r2SCAN meta-GGA run on reduced-density amorphous InGaZnO4 (ρ = 5.24 g cm⁻³), O atom (bonded to 1 In, 1 Ga and 1 Zn; 2.32 Å from the defect) at an O vacancy holding one H (charge -1; as H on metal; the missing O was bonded to 2 Ga and 1 Zn; nearest metals Ga at 1.4 Å, Ga at 1.4 Å, Zn at 1.9 Å, Ga at 3.8 Å and In at 3.8 Å) (remark: not checked against measurements; a learned potential made the glass; metals trap two of the electrons, and in HSE06 such forms are almost never as stable as charge +1; without the cell's charged background, about 0.2 eV higher per unit of positive charge; with the core hole its sign may differ) finished: initial-state contribution to the O 1s binding energy shift from the average over O atoms in the defect-free film = 0.53 eV, initial-state ΔBE(O 1s) vs. the same atom without the defect = -0.10 eV